Computed values

TiPt2Al5 in P2/m / MACE-MPA-0 (machine-learned potential) / bulk modulus K 138 GPa